{"compound": "Co2Sn3Te3", "space_group": "R-3", "method": "r2SCAN", "density [g/cm³]": 7.41, "energy above competing phases [meV/atom]": 28, "cohesive energy [eV/atom]": 3.44, "experiment": "CoSn1.5Te1.5 (alloy, trigonal, R-3): density 7.5 g/cm³ (calculated from X-ray cell)"}